Computed values

## Nb2Mn3Ge [R-3m], Ta substituting for Nb, 25% Ta
HSE12s results
average DOS within approximately ±0.4 eV of the Fermi level: 0.544 states/eV per atom
degree of spin polarisation around E$_{F}$: 1.87 %
net μ$_{spin}$ per cell: 24.41 μ_B
largest local spin magnetic moment μ$_{spin}$: 4.271 μ_B

## Ba3Sr2Al5Sn [P-6m2], Hg substituting for Al (4-fold site), 1 in 20
SG4 results
average DOS within approximately ±0.4 eV of the Fermi level: 0.492 states/eV per atom

## CaSrBa$_{2}$ [P4mm, #99]
PBEsol results
average DOS within approximately ±0.4 eV of the Fermi level: 1.374 states/eV per atom

## Hf$_{3}$Si$_{2}$ [P4/mbm, #127]
PBEsol results
average DOS within approximately ±0.4 eV of the Fermi level: 0.656 states/eV per atom

## NbHf$_{3}$S$_{8}$ [P-3m1, #164], sulfur-site bromine (BrS) (site 3 of 4), on 1 of 24 sublattice sites
HSE06+D3(BJ) results
average DOS within approximately ±0.4 eV of the Fermi level: 0.257 states/eV per atom

## Fe2Co3Ni3 [P-1], Pt substituting for Fe, 1 in 8
PBEsol results
average DOS within approximately ±0.4 eV of the Fermi level: 1.171 states/eV per atom
degree of spin polarisation around E$_{F}$: -49.28 %
net μ$_{spin}$ per cell: 44.73 μ_B
largest local spin magnetic moment μ$_{spin}$: 2.422 μ_B

## Ga$_{5}$Cu$_{6}$Sc$_{3}$ [C2/m, #12], neutral native scandium interstitial ($\mathrm{Sc_{i}}$), periodic cell with 28 atoms
HSE06 results
average DOS within approximately ±0.4 eV of the Fermi level: 0.332 states/eV per atom

## niobium(II) sulfide [P-3m1, #164], niobium-site silver (AgNb), on 1 of 18 sublattice sites
r2SCAN results
average DOS within approximately ±0.4 eV of the Fermi level: 0.542 states/eV per atom

## PtHfSe$_{2}$Te$_{2}$ [P-3m1, #164]
HSEsol results
average DOS within approximately ±0.4 eV of the Fermi level: 0.117 states/eV per atom

## Al$_{3}$In$_{2}$PdY$_{3}$ [P31m, #157], neutral interstitial hydrogen atom ($\mathrm{H_{i}}$), periodic cell with 27 atoms
r2SCAN+rVV10 results
average DOS within approximately ±0.4 eV of the Fermi level: 0.307 states/eV per atom

## Ti2Mo2S7Te [P3m1], neutral S vacancy (site 4 of 7), 36-atom cell
r2SCAN+D3(BJ) results
average DOS within approximately ±0.4 eV of the Fermi level: 0.376 states/eV per atom
degree of spin polarisation around E$_{F}$: 20.69 %
largest local spin magnetic moment μ$_{spin}$: 0.521 μ_B

## W$_{2}$Sc$_{2}$C$_{3}$ [P-1, #2]
PBEsol results
average DOS within approximately ±0.4 eV of the Fermi level: 0.341 states/eV per atom

## In$_{4}$N$_{2}$PAs [P3m1, #156], phosphorus-site germanium (GeP), on 1 of 4 sublattice sites
r2SCAN results
average DOS within approximately ±0.4 eV of the Fermi level: 0.140 states/eV per atom

## BiSb$_{2}$GaTe$_{6}$ [Cm, #8], neutral tellurium vacancy (VTe) (site 5 of 6), periodic cell with 30 atoms
vdW-DF2 results
remark: doubtful: the average over energy may be far from the value at the Fermi level itself, and can even change the other way
average DOS within approximately ±0.4 eV of the Fermi level: 0.328 states/eV per atom

## GaZn$_{2}$Ti$_{3}$ [C2/m, #12]
BEEF-vdW results
average DOS within approximately ±0.4 eV of the Fermi level: 0.914 states/eV per atom

## Ti$_{3}$Zr$_{5}$N$_{4}$ [Pmm2, #25]
LDA results
average DOS within approximately ±0.4 eV of the Fermi level: 0.570 states/eV per atom

## In$_{6}$Ag$_{3}$Au$_{3}$NiCu$_{2}$ [R3, #146]
GAM results
remark: doubtful
average DOS within approximately ±0.4 eV of the Fermi level: 0.334 states/eV per atom

## Ti$_{2}$CuTe$_{4}$ [I4$_{1}$/amd, #141], titanium-site hafnium (HfTi), on 1 of 8 sublattice sites
r2SCAN results
average DOS within approximately ±0.4 eV of the Fermi level: 0.457 states/eV per atom
degree of spin polarisation around E$_{F}$: 70.99 %
net μ$_{spin}$ per cell: 4.127 μ_B
largest local spin magnetic moment μ$_{spin}$: 0.724 μ_B

## Ir$_{3}$Fe [Pm-3m, #221], iron-site antimony (SbFe), on 1 of 8 sublattice sites
PBEsol results
remark: doubtful
average DOS within approximately ±0.4 eV of the Fermi level: 1.114 states/eV per atom
degree of spin polarisation around E$_{F}$: 8.91 %
net μ$_{spin}$ per cell: 2.556 μ_B
largest local spin magnetic moment μ$_{spin}$: 2.405 μ_B

## BaCaRu3O10 [Cm]
LDA results
average DOS within approximately ±0.4 eV of the Fermi level: 0.631 states/eV per atom
largest local spin magnetic moment μ$_{spin}$: 0.001 μ_B

## Ge4C [P-1], As substituting for Ge (site 4 of 4), 1 in 24
HSE03 results
average DOS within approximately ±0.4 eV of the Fermi level: 0.101 states/eV per atom

## FeMnBr$_{4}$ [R-3m, #166]
r2SCAN results
remark: doubtful: the run may have ended in a false, metastable or unconverged electronic or spin state
average DOS within approximately ±0.4 eV of the Fermi level: 0.375 states/eV per atom

## Al$_{6}$Ag$_{6}$YLa$_{2}$ [Fmmm, #69]
TM results
average DOS within approximately ±0.4 eV of the Fermi level: 0.556 states/eV per atom

## EuKSiS$_{4}$ [P2$_{1}$/m, #11]
HSE06 results
remark: doubtful: the run may have ended in a false, metastable or unconverged electronic or spin state
average DOS within approximately ±0.4 eV of the Fermi level: 0.206 states/eV per atom
degree of spin polarisation around E$_{F}$: 88.31 %